Crystal & Symmetry & System & Theory & Remark & Result \\
\hline
orthorhombic NbWMo2Si2Ge6 & Imm2 & - & PBEsol & - & reflectance R at λ = 589 nm 56.95 %; refractive index at a wavelength of 589 nm 5.393; extinction coefficient at 589 nm 3.040; refractive index at a wavelength of 193 nm 2.048; extinction coefficient at 193 nm 3.951 \\
hexagonal intermetallic ZrPtAl & P-62m & - & rMGGAC & doubtful: the cells may differ in a second way, such as a distortion that only some of them made, so their differences needn't come from the stated change & reflectance R at λ = 589 nm 53.53 %; refractive index at a wavelength of 589 nm 3.422; extinction coefficient at 589 nm 3.147; refractive index at a wavelength of 193 nm 1.790; extinction coefficient at 193 nm 2.075 \\
orthorhombic CdWSe4 (cadmium tungsten selenide) & Pnc2 & - & r2SCAN & - & reflectance R at λ = 589 nm 51.84 %; refractive index at a wavelength of 589 nm 2.321; extinction coefficient at 589 nm 2.872; refractive index at a wavelength of 193 nm 1.862; extinction coefficient at 193 nm 1.436 \\
tetragonal SrCaCu2Cl8 (strontium calcium copper chloride) & I422 & - & PBEsol & - & reflectance R at λ = 589 nm 12.08 %; refractive index at a wavelength of 589 nm 1.911; extinction coefficient at 589 nm 0.470; refractive index at a wavelength of 193 nm 2.498; extinction coefficient at 193 nm 0.879 \\
rhombohedral SnBiSe3 (tin bismuth selenide) & R-3 & - & rev-vdW-DF2 & - & reflectance R at λ = 589 nm 44.13 %; refractive index at a wavelength of 589 nm 4.309; extinction coefficient at 589 nm 1.632; refractive index at a wavelength of 193 nm 1.178; extinction coefficient at 193 nm 2.154 \\
Na6S2O9 & I4/mmm & N substituting for O (6-fold site), 1 in 18 & mTASK & - & reflectance R at λ = 589 nm 2.791 %; refractive index at a wavelength of 589 nm 1.401; extinction coefficient at 589 nm 0.000; refractive index at a wavelength of 193 nm 1.492; extinction coefficient at 193 nm 0.016 \\
trigonal LaAgSeSO8 & P3m1 & - & PBEsol & - & reflectance R at λ = 589 nm 10.63 %; refractive index at a wavelength of 589 nm 1.967; extinction coefficient at 589 nm 0.000; refractive index at a wavelength of 193 nm 2.193; extinction coefficient at 193 nm 0.560 \\
tetragonal Ag4TeS5 & I4/m & - & PBEsol & - & reflectance R at λ = 589 nm 50.89 %; refractive index at a wavelength of 589 nm 3.019; extinction coefficient at 589 nm 2.905; refractive index at a wavelength of 193 nm 1.343; extinction coefficient at 193 nm 1.709 \\
triclinic Cu4Ge2Te5Se & P1 & - & r2SCAN & - & reflectance R at λ = 589 nm 35.80 %; refractive index at a wavelength of 589 nm 3.215; extinction coefficient at 589 nm 1.505; refractive index at a wavelength of 193 nm 1.922; extinction coefficient at 193 nm 2.114 \\
ZrTi3N4H4 & I4mm & - & PBEsol & - & reflectance R at λ = 589 nm 40.98 %; refractive index at a wavelength of 589 nm 4.262; extinction coefficient at 589 nm 1.095; refractive index at a wavelength of 193 nm 2.154; extinction coefficient at 193 nm 1.964 \\
cubic intermetallic TiIrCo4 & F-43m & - & r2SCAN & doubtful & reflectance R at λ = 589 nm 60.27 %; refractive index at a wavelength of 589 nm 3.196; extinction coefficient at 589 nm 3.817; refractive index at a wavelength of 193 nm 0.979; extinction coefficient at 193 nm 2.073 \\
monoclinic Ca2RuIrO6 (calcium ruthenium iridium oxide) & C2/m & - & PBEsol & doubtful & reflectance R at λ = 589 nm 18.72 %; refractive index at a wavelength of 589 nm 2.522; extinction coefficient at 589 nm 0.091; refractive index at a wavelength of 193 nm 2.079 \\
Mg4HfZr3Rh4Ga4 & P-43m & - & r2SCAN & doubtful: the k-mesh, or the interpolation on it, may be too coarse & reflectance R at λ = 589 nm 44.31 %; refractive index at a wavelength of 589 nm 3.027; extinction coefficient at 589 nm 2.350 \\
MgIn3Ga2O8 & Imm2 & - & PBEsol & - & reflectance R at λ = 589 nm 3.777 %; refractive index at a wavelength of 589 nm 1.377; extinction coefficient at 589 nm 0.273; refractive index at a wavelength of 193 nm 2.291; extinction coefficient at 193 nm 0.735 \\
Ba3SrSnS5 & Cm & - & HSE06 & doubtful & reflectance R at λ = 589 nm 25.25 %; refractive index at a wavelength of 589 nm 3.019; extinction coefficient at 589 nm 0.045 \\
D019 WCo3 & - & - & r2SCAN & - & reflectance R at λ = 589 nm 64.20 %; refractive index at a wavelength of 589 nm 5.913; extinction coefficient at 589 nm 4.276; refractive index at a wavelength of 193 nm 0.948; extinction coefficient at 193 nm 2.490 \\
monoclinic ScAsO4 & P2_1/c & - & HSE06+BSE & - & reflectance R at λ = 589 nm 13.21 %; refractive index at a wavelength of 589 nm 2.142 \\
cubic PtBiAs (platinum bismuth arsenide) & P2_13 & - & TPSS & doubtful & reflectance R at λ = 589 nm 59.38 %; refractive index at a wavelength of 589 nm 4.095; extinction coefficient at 589 nm 3.790 \\
orthorhombic HfScAs (hafnium scandium arsenide) & Pmm2 & - & TPSS & - & reflectance R at λ = 589 nm 46.15 %; refractive index at a wavelength of 589 nm 2.990; refractive index at a wavelength of 193 nm 1.737; extinction coefficient at 193 nm 2.425 \\
InFeTa2O8 & Cm & - & PBEsol & doubtful: two programs disagree under PBEsol & reflectance R at λ = 589 nm 22.29 %; refractive index at a wavelength of 589 nm 2.763; extinction coefficient at 589 nm 0.246; extinction coefficient at 193 nm 1.340 \\
tetragonal WO3 & P4/nmm & W-site Fe, with 12.5% iron & PBEsol & doubtful: the cell isn't fully relaxed & reflectance R at λ = 589 nm 22.35 %; refractive index at a wavelength of 589 nm 2.687; extinction coefficient at 589 nm 0.497; refractive index at a wavelength of 193 nm 0.712; extinction coefficient at 193 nm 0.941 \\
NaAgAlBS4 & C2 & - & HSE06+BSE & - & reflectance R at λ = 589 nm 18.47 %; refractive index at a wavelength of 589 nm 2.507 \\
Mg4NbSbAs6 & Cm & - & LDA & - & reflectance R at λ = 589 nm 37.42 %; refractive index at a wavelength of 589 nm 3.495; extinction coefficient at 589 nm 1.461; refractive index at a wavelength of 193 nm 1.299; extinction coefficient at 193 nm 2.105 \\
tetragonal intermetallic Rh4Cu5 & I4/mmm & - & r2SCAN & - & reflectance R at λ = 589 nm 69.39 %; refractive index at a wavelength of 589 nm 2.929; extinction coefficient at 589 nm 4.778; refractive index at a wavelength of 193 nm 1.000; extinction coefficient at 193 nm 1.874 \\